antiperovskite Mg3AsN, hole transport
functional: r2SCAN with spin–orbit coupling
thermopower at 300 K for a doping level of 1e+18 cm⁻³: 462 μV K⁻¹
thermopower at 300 K for a doping level of 1e+19 cm⁻³: 268 μV K⁻¹
thermopower at 300 K for a doping level of 1e+20 cm⁻³: 108 μV K⁻¹
thermopower at 300 K for a doping level of 1e+21 cm⁻³: 43 μV K⁻¹

C12H24MgO2 [P-1], holes
functional: r2SCAN with spin–orbit coupling
remark: The holes are so heavy that they may hop rather than move in bands, which the calculation assumes
thermopower at 300 K for a doping level of 1e+18 cm⁻³: 690 μV K⁻¹
thermopower at 300 K for a doping level of 1e+19 cm⁻³: 491 μV K⁻¹
thermopower at 300 K for a doping level of 1e+20 cm⁻³: 290 μV K⁻¹
thermopower at 300 K for a doping level of 1e+21 cm⁻³: 67 μV K⁻¹

LiAlSe2 [No. 33], electrons in the conduction band
functional: r2SCAN with spin–orbit coupling
thermopower at 300 K for a doping level of 1e+18 cm⁻³: -349 μV K⁻¹
thermopower at 300 K for a doping level of 1e+19 cm⁻³: -179 μV K⁻¹
thermopower at 300 K for a doping level of 1e+20 cm⁻³: -144 μV K⁻¹
thermopower at 300 K for a doping level of 1e+21 cm⁻³: -60 μV K⁻¹

ZnBeS2 [No. 31], hole transport
functional: r2SCAN with spin–orbit coupling
thermopower at 300 K for a doping level of 1e+18 cm⁻³: 548 μV K⁻¹
thermopower at 300 K for a doping level of 1e+19 cm⁻³: 350 μV K⁻¹
thermopower at 300 K for a doping level of 1e+20 cm⁻³: 154 μV K⁻¹
thermopower at 300 K for a doping level of 1e+21 cm⁻³: 38 μV K⁻¹

C6H10CdCl4N2 [No. 14], hole transport
functional: r2SCAN with spin–orbit coupling
thermopower at 300 K for a doping level of 1e+18 cm⁻³: 546 μV K⁻¹
thermopower at 300 K for a doping level of 1e+19 cm⁻³: 351 μV K⁻¹
thermopower at 300 K for a doping level of 1e+20 cm⁻³: 175 μV K⁻¹
thermopower at 300 K for a doping level of 1e+21 cm⁻³: 76 μV K⁻¹

HfVO4F [No. 12], electrons in the conduction band
functional: r2SCAN with spin–orbit coupling
thermopower at 300 K for a doping level of 1e+18 cm⁻³: -575 μV K⁻¹
thermopower at 300 K for a doping level of 1e+19 cm⁻³: -378 μV K⁻¹
thermopower at 300 K for a doping level of 1e+20 cm⁻³: -189 μV K⁻¹
thermopower at 300 K for a doping level of 1e+21 cm⁻³: -46 μV K⁻¹

RhSi [No. 14], electrons in the conduction band
functional: HSE06 with spin–orbit coupling
thermopower at 300 K for a doping level of 1e+18 cm⁻³: -4 μV K⁻¹
thermopower at 300 K for a doping level of 1e+19 cm⁻³: -5 μV K⁻¹
thermopower at 300 K for a doping level of 1e+20 cm⁻³: -8 μV K⁻¹
thermopower at 300 K for a doping level of 1e+21 cm⁻³: -46 μV K⁻¹

BaAu2SnSe3S [P1], electrons
functional: r2SCAN with spin–orbit coupling
remark: The undoped crystal's own electrons and holes change the coefficient by 10 μV/K or more up to 10¹⁸ per cm³ at 900 K, and the second set's often at heavier doping and lower temperature too. Those values hang on the gap, and on giving electrons and holes the same relaxation time. r2SCAN usually makes a gap too narrow. HSE06 gives these bands a gap of 1.29 eV
thermopower at 300 K for a doping level of 1e+18 cm⁻³: -409 μV K⁻¹
thermopower at 300 K for a doping level of 1e+19 cm⁻³: -225 μV K⁻¹
thermopower at 300 K for a doping level of 1e+20 cm⁻³: -98 μV K⁻¹
thermopower at 300 K for a doping level of 1e+21 cm⁻³: -55 μV K⁻¹

Ca2Bi [I4/mmm], holes
functional: HSE06 with spin–orbit coupling
thermopower at 300 K for a doping level of 1e+18 cm⁻³: 606 μV K⁻¹
thermopower at 300 K for a doping level of 1e+19 cm⁻³: 409 μV K⁻¹
thermopower at 300 K for a doping level of 1e+20 cm⁻³: 222 μV K⁻¹
thermopower at 300 K for a doping level of 1e+21 cm⁻³: 87 μV K⁻¹

Cu3PSe3S [No. 8], electrons in the conduction band
functional: HSE06 with spin–orbit coupling
thermopower at 300 K for a doping level of 1e+18 cm⁻³: -396 μV K⁻¹
thermopower at 300 K for a doping level of 1e+19 cm⁻³: -211 μV K⁻¹
thermopower at 300 K for a doping level of 1e+20 cm⁻³: -94 μV K⁻¹
thermopower at 300 K for a doping level of 1e+21 cm⁻³: -35 μV K⁻¹

BPSe4 [No. 82], electrons in the conduction band
functional: r2SCAN with spin–orbit coupling
thermopower at 300 K for a doping level of 1e+18 cm⁻³: -506 μV K⁻¹
thermopower at 300 K for a doping level of 1e+19 cm⁻³: -309 μV K⁻¹
thermopower at 300 K for a doping level of 1e+20 cm⁻³: -130 μV K⁻¹
thermopower at 300 K for a doping level of 1e+21 cm⁻³: -28 μV K⁻¹

MgHgS2 [No. 115], hole transport
functional: r2SCAN with spin–orbit coupling
thermopower at 300 K for a doping level of 1e+18 cm⁻³: 582 μV K⁻¹
thermopower at 300 K for a doping level of 1e+19 cm⁻³: 384 μV K⁻¹
thermopower at 300 K for a doping level of 1e+20 cm⁻³: 199 μV K⁻¹
thermopower at 300 K for a doping level of 1e+21 cm⁻³: 78 μV K⁻¹

C40 CrSi2 [P6222], holes
functional: HSE06 with spin–orbit coupling
thermopower at 300 K for a doping level of 1e+18 cm⁻³: 622 μV K⁻¹
thermopower at 300 K for a doping level of 1e+19 cm⁻³: 424 μV K⁻¹
thermopower at 300 K for a doping level of 1e+20 cm⁻³: 232 μV K⁻¹
thermopower at 300 K for a doping level of 1e+21 cm⁻³: 87 μV K⁻¹

Bi2Cu2O2SeS [No. 99], electrons in the conduction band
functional: r2SCAN with spin–orbit coupling
remark: The undoped crystal's own electrons and holes change the coefficient by 10 μV/K or more up to 10¹⁹ per cm³ at 600 K and up to 10¹⁹ at 900 K, and the second set's often at heavier doping and lower temperature too. Those values hang on the gap, and on giving electrons and holes the same relaxation time. r2SCAN usually makes a gap too narrow. HSE06 gives these bands a gap of 0.82 eV
thermopower at 300 K for a doping level of 1e+18 cm⁻³: -321 μV K⁻¹
thermopower at 300 K for a doping level of 1e+19 cm⁻³: -152 μV K⁻¹
thermopower at 300 K for a doping level of 1e+20 cm⁻³: -73 μV K⁻¹

monoclinic TbO(OH), electrons in the conduction band
functional: HSE06
thermopower at 300 K for a doping level of 1e+18 cm⁻³: -392 μV K⁻¹
thermopower at 300 K for a doping level of 1e+19 cm⁻³: -202 μV K⁻¹
thermopower at 300 K for a doping level of 1e+20 cm⁻³: -64 μV K⁻¹

Bi2O2(SO3) [No. 1], electrons in the conduction band
functional: HSE06 with spin–orbit coupling
thermopower at 300 K for a doping level of 1e+18 cm⁻³: -465 μV K⁻¹
thermopower at 300 K for a doping level of 1e+19 cm⁻³: -270 μV K⁻¹
thermopower at 300 K for a doping level of 1e+20 cm⁻³: -108 μV K⁻¹
thermopower at 300 K for a doping level of 1e+21 cm⁻³: -34 μV K⁻¹